Calculated properties

With HISS, we obtain for a Si dangling bond (backed by two N and one O) with added O near the interface of Si2N2O on Si(001) (3.4 Å into the amorphous Si2N2O from interface 2) (remark: one site in one model; shallow levels aren't counted; a lower structure may be missing; the passivant also bonds to other atoms) an equilibrium charge state for any Fermi level position in the Si gap of -1 e.
With RPBE//r2SCAN+rVV10, we obtain for the ligand transfer F* + SiCl(CH3)3 → Cl* + SiF(CH3)3, which hands Cl to a top Al atom (originally bonded to 6 F) on sixfold-coordinated site on the α-AlF₃ (011̄2) surface (1.92 nm² cell) (remark: r2SCAN+rVV10 missed its lab check on barriers; a higher saddle may lie on the way; a lower path may exist; the barrier may be largely the molecule's release from another site) an activation energy from the adsorbed state of 2.25 eV, a transition-state energy vs. reactants at infinite separation of 2.22 eV and an E_TS − E_products(ads) of 1.47 eV.
With PBEsol on r2SCAN geometries, we obtain for one impact of a neutral 25 eV N atom on monolayer of MoS2 (incident along the normal, on a line that passes 1.44 Å from S at the top and 1.89 Å from S at the top, slab at 0 K, at the moment of the greatest force on the projectile) (remark: not checked against measurements; one trajectory, not a mean) a potential energy relative to the slab at rest and the projectile at infinity of 2.29 eV.
With rev-vdW-DF2, we obtain for the reaction RhCp(CO)2* → RhCp(CO)* + CO* on Rh(211) precovered with 7.9 O per nm² (1.78 nm² cell) (remark: the barrier may be too high, as the path starts above the reactants' lowest state; the layer rearranges into a higher form than its reference, and a lower one may exist) a length of the breaking Rh-C bond in the transition state of 2.57 angstrom, a modulus of the imaginary harmonic frequency of the transition structure on a rigid slab of 83 cm-1, a net Bader charge on the adsorbate in the activated complex of -0.21 e and a zero-point vibrational energy correction to the forward reaction barrier of -0.02 eV.
With r2SCAN-D4/SMD//B3LYP-D4 with 12 explicit outer waters, we obtain for [Mn(H₂O)₆]³⁺(aq) + C₄H₄O₆²⁻(aq) ⇌ [Mn(C₄H₄O₆)(H₂O)₄]⁺(aq) + 2 H₂O (ligand, in any protonation state: L-tartrate) (remark: the same calculation in ωB97M-V/SMD missed its lab check; the method's mean absolute error on like measurements is 2.9 log units) a log K for binding at 25 °C of 11.2.
Calculations on the reaction In-O + H2 → In-H + H-O of one molecule with one In-O bond in a-InGaZnO₄ (at one 2.09 Å bond picked for a low transition state, with the attacked In bonded to 5 O, and the leaving O to 1 Zn and 2 In at angles of 93° and 132° to the bond) with rev-vdW-DF2 on r2SCAN+rVV10 geometries (remark: barely checked against measurements; a learned potential made the glass; other bonds change too; probably about 0.2 eV too low, to judge by coupled cluster on molecules; the search is unsure in glasses with a metal; reducing the cations instead may be far more favourable; includes a lasting rearrangement of the glass) yield a ΔE‡ (relative to the separated gas molecule and glass) of 0.67 eV.
With HSE06 on r2SCAN geometries, we obtain for an H atom (of a hydroxyl; nearest O at 1.005 and 1.61 Å; its O has Ga at 1.96 Å (which has 5 O), Ga at 1.97 Å (5 O)) at interstitial H (charge +1; as a hydroxyl; nearest metals Ga at 2.3 Å, Ga at 2.4 Å, Ga at 2.5 Å, Ga at 2.6 Å and Ga at 3.4 Å) in a-Ga-Zn-O (cation ratio Ga:Zn = 5:1) (remark: such values missed their lab check, which had only other elements; a learned potential made the glass; includes a lasting rearrangement of the glass) a ²H QCC (C_Q) of 0.179 MHz and an EFG tensor asymmetry of 0.19.
With r2SCAN+rVV10, we obtain for acetic acid adsorbed on clean Ag(111) (coverage 0.87 per nm², intact) a min. d(O–Ag), adsorbate O to surface Ag of 2.44 angstrom, a largest change in carbon-oxygen bond length on adsorption of -0.026 angstrom, a largest change in oxygen-hydrogen bond length on adsorption of 0.016 angstrom and a largest change in carbon-carbon bond length on adsorption of -0.002 angstrom.
With r2SCAN on HSE06 geometries, we obtain for an In dopant on a Ga site paired with a Mn dopant on a Ga site in wurtzite GaN (charge 0, spin 2, about Cs symmetry, nucleus: Ga with 4 N at 1.94 Å, 3.26 Å from the atom with the most spin, mean of 2 alike) a C_Q(⁶⁹Ga) of 5.16 MHz and a local spin population from Voronoi analysis of 0.008 electrons.
With ωB97X-D3(BJ), we obtain for the reactant complex of the gas-phase abstraction Cu(iPr-amd) + NH2 → Cu(CH3CH(CH3)NC(CH2)NCH(CH3)CH3) + NH3 (doublet; iPr-amd: N,N'-diisopropylacetamidinate) a distance between the C and H atoms whose bond is broken in the reaction of 1.10 angstrom, a Mayer bond index of the C-H bond that the reaction cleaves of 0.94, a N–H distance (bond formed in the reaction) of 6.18 angstrom and a Mayer bond order of the N–H bond formed in the reaction of 0.00.
Calculations on interstitial Ir in α-Al₂O₃ [R3̄c, No. 167] (charge -2, spin 1/2, about C1 symmetry, nucleus: Al with 5 O at 1.80 to 2.20 Å, 2.29 Å from the atom with the most spin) with DD-PBE0 on HSE06 geometries (remark: a lower, rearranged state exists; the isotropic part lacks core polarization) yield a ²⁷Al Fermi contact coupling A_iso of 29.2 MHz and a b(²⁷Al) = (A_∥ − A_iso)/2 of 3.56 MHz.
With rev-vdW-DF2, we obtain for Ir–ring bond cleavage in adsorbed Ir(cyclo[CH₂CH₂CHCHCH₂CHCHCH]) on Ir(100), giving Ir* and cyclo[CH₂CH₂CHCHCH₂CHCHCH]* (remark: this method puts whole depositions too far uphill) an energy of reaction with all species adsorbed separately of -0.16 eV.